compound	theory	remark	work of separation per unit area [J/m^2]
InGaSb2 (001) [zincblende (100)] covered by TaNi2 (001)	r2SCAN+rVV10	this method failed a lab check: work of separation	2.73